| crystal | system | method | remark | log10 of the equilibrium fractional coverage by the intact molecule, ignoring reactions (250 °C) |
|---|---|---|---|---|
| bare tungsten(110) | tetrakis(tert-butoxo)hafnium adsorbed, 1.48 nm² cell, gas at 10 Pa | transition-state theory on r2SCAN+rVV10 | - | 0.0 |
| a-HfO2 with a surface OH coverage of 6.7 per nm² | HfCl4 adsorbed on a full inhibitor layer of ethanol (bound by EtOH + OH* → C2H5O* + H2O; 5.9 per nm²), less one molecule per cell,, 1.19 nm² cell, gas at 10 Pa | transition-state theory on optB88-vdW//r2SCAN+rVV10 | not checked against measurements; it binds more strongly between the inhibitors; one patch of a glass that a learned potential made; rates may be too high at low temperature; with estimated vibrations | -6.0 |